Computed values

Ti(CH3)Cl3 adsorbed on the N/Ti-terminated TiN(100) surface by rev-vdW-DF2 -> shortest interfacial Ti–N bond, adsorbate Ti to surface N 1.93 Å, shortest Ti_ads–Ti_surf distance 2.92 Å, shortest interfacial C–Ti bond, adsorbate C to surface Ti 2.43 Å, shortest interfacial Cl–Ti bond, adsorbate Cl to surface Ti 2.51 Å, Ti–C bond length in the adsorbate 2.23 Å, maximum C–H bond distance in the adsorbate 1.12 Å